Calculations on initially bare Si-Co-Si-trilayer-terminated CoSi₂(111) after adsorption of 0.9 N per nm² (1.10 nm² slab cell) with r²SCAN+rVV10 (remark: a rebuilt layer, which a real surface needn't reach; r2SCAN+rVV10's magnetism here may be an artefact) yield a mean q_Bader(N) for added N bonded to 1 Co and 3 Si of -2.08 e, a N–Si bond length averaged over added N with 1 Co and 3 Si neighbours of 1.901 Å and an avg. N–Co bond length, added N coordinated by 1 Co and 3 Si atoms of 1.868 Å. Calculations on the band of the C-H stretch of CH bonded to two C and W (mixed with the C-H stretch of CH bonded to two C and two W; the 3rd highest in wavenumber of 3 such; one mode per cell) at the reacting site after the step aniline → NHPh* + H* (aniline dissociates at a bond to H) on bare W(110) (1.1 nm² cell) with rev-vdW-DF2 (remark: such values missed their lab check in r2SCAN+rVV10; the product may have lower forms) yield a harmonic normal-mode frequency of 2978 cm-1. Calculations on gaseous Sc(OH)(OEt)2 (name: diethoxo(hydroxo)scandium) with ωB97M-V//ωB97X-D3(BJ) (remark: not checked against measurements) yield an IP_vert of 9.59 eV, a first adiabatic ionization energy of 8.81 eV, an electron affinity E(optimized neutral) − E(optimized anion) of 0.18 eV and a VDE of the anion of 0.47 eV. Calculations on HfO2 (P42/nmc) (tetragonal structure) with r2SCAN yield a net Bader charge of Hf on the site with 8 O nearest neighbors of 2.68 e and a net Bader charge of O on the site with 4 Hf nearest neighbors of -1.34 e. Calculations on a Ge–B defect pair (GeSi–BC) in 4H-SiC (4H polytype, charge 0, spin 1/2, on the hexagonal site of Si and the quasi-cubic site of C, about C1 symmetry, nucleus: Ge with 3 C at 1.94 to 1.99 Å and 1 B at 2.01 Å, part of the defect, 2.01 Å from the atom with the most spin) with HSE06 (remark: the isotropic part lacks core polarization) yield an isotropic ⁷³Ge hyperfine constant of -2.01 MHz and a ⁷³Ge axial hyperfine parameter b (defined by A∥ = a + 2b) of -7.44 MHz. With DD-PBE0 on r²SCAN geometries, we obtain for manganese interstitial in amorphous Si₂N₂O (q = +1, mean over supercells) (remark: not checked against measurements; a learned potential made the glass; the guest binds to a flaw of the glass in some cells; may be too low, as a lower state was found; a lower path may be missing) a migration barrier over 10 Å from the lowest-energy site of 1.97 eV. Calculations on the aqueous Ga–P oxidation reaction between H₂O₂ and the GaCl₂(H₂O)–PH₂ molecular cluster model of GaP (stepwise oxidation mechanism, 3 additional explicit waters, etchant concentration 1 mol/L) with ωB97M-V/C-PCM//B3LYP-D4 (remark: this method missed its lab check; the change with temperature is unreliable; B3LYP-D4 and ωB97M-V disagree, so the saddle may be misplaced; probably too high, as this functional overestimates saddles with a long O-O bond; the metal has fewer neighbors than in many solids, so may react far more easily than its film; the metal may hold too few waters; ωB97M-V's barriers on metals are below measured ones) yield a decadic logarithm of the Eyring–Polanyi rate per bond in s⁻¹ at 80 °C with etchant at 1 mol dm⁻³ of -1.9. Calculations on Al on Sn's site next to F on O's site in rutile SnO2 (P42/mnm) (charge +1, spin 1/2, about Cs symmetry, nucleus: Al with 5 O at 1.85 to 2.04 Å, part of the defect, 2.04 Å from the atom with the most spin) with HSE06 (remark: the isotropic part lacks core polarization) yield a smallest-magnitude principal value of the ²⁷Al hyperfine tensor of -14.8 MHz, a principal ²⁷Al hyperfine coupling of second-largest magnitude of -17.6 MHz and a largest-magnitude principal value of the ²⁷Al hyperfine tensor of -17.9 MHz. With rev-vdW-DF2, we obtain for Ni_S in free-standing monolayer 1T-SnS₂ (remark: the same atoms are lower as another defect; a lower bound, as the guest's own compounds aren't counted; not checked against measurements) a neutral defect formation energy (Sn-rich, Ni from fcc Ni) of 1.71 eV and a neutral defect formation energy (S-rich, Ni from fcc Ni) of 2.26 eV. Calculations on the reactant complex of the gas-phase reaction CoCp(CO)2 + Si(OH)(OSiH3)3 → Co(OH)(CO)2 + Si(OSiH3)3(cyclo[CHCHCHCHCH]) (singlet; second reactant: a molecular model of a lone silanol; surface modeled: silica) with ωB97X-D3(BJ) yield a separation of the silicon and carbon atoms between which the reaction forms a bond of 3.81 Å and a Mayer bond order of the new Si–C bond made by the reaction of 0.00. Calculations on the elementary step BH₂F* + * → BH₂* + F* on Pt(111) with r²SCAN+rVV10//rev-vdW-DF2 (remark: the same calculation in rev-vdW-DF2 missed its lab check; only an estimate, as no saddle converged; a reactant or product has no intact minimum) yield an apparent activation energy relative to the gas-phase reactant of -0.14 eV. With r²SCAN ΔSCF, we obtain for an O atom (neighbours Ga at 1.82 Å (which has 4 O), Ga at 1.83 Å (4 O), Zn at 1.96 Å (4 O)) in amorphous Ga-Zn oxide (Ga:Zn = 1:1) (defect-free, quenched sample 3) (remark: not checked against measurements; a learned potential made the glass) an O 1s chemical shift in binding energy, referenced to the average of all O sites in the defect-free film of 0.07 eV.